First-principles data

r2SCAN+rVV10 with HSE06 band edges gives a Sn dopant on an In site (Sn_In) in InAsSe3 (space group Cmc21) (in the growth that favours it most) (remark: further charges may be stable) a formation energy with Fermi level in mid gap of 0.24 eV.